* MgZnO2 [R-3m]: r2SCAN calculated density 5.31 g/cm³, cohesive energy of the solid 4.47 eV per atom
* ThSnI6 [P-31c], H_i center: the study of a defect (r²SCAN+rVV10, against HSE06's band edges) ΔE_f of the defect at midgap under optimal growth conditions for its formation 1.28 eV
* HfCoSn [P-62m], interstitial O: r2SCAN E_bind (single O interstitial) 3.97 eV, relaxation volume of one O interstitial 6.5 Å3, difference in total cell magnetic moment (with minus without one interstitial O atom) 0.21 Bohr magnetons
* InOF [Pbcm]: r²SCAN+rVV10 calculated density 6.69 g/cm³, energy above the convex hull of competing phases 36 meV per atom, cohesive energy of the solid 4.45 eV per atom; vs expt.: InOF (Fddd): density = 6.6 g/cm³